* Cu(111) without adsorbates, recoil ejection of Cu from the surface, kick along the outward normal to the Cu atom, which has 9 Cu-Cu bonds to the surface and is outermost, 0.66 nm² cell at 0 K, one trajectory after a recoil of 5.187 eV: r2SCAN molecular dynamics (remark: may be off, as the trajectory didn't conserve energy well) displacement of Cu along the outward surface normal after 14.41 fs 0.56 Å, displacement of Cu along the outward surface normal after 26.34 fs 1.01 Å, displacement of Cu along the outward surface normal after 41.77 fs 1.55 Å, displacement of Cu along the outward surface normal after 59.2 fs 2.08 Å, displacement of Cu along the outward surface normal after 76.1 fs 2.52 Å, displacement of Cu along the outward surface normal after 100.71 fs 3.05 Å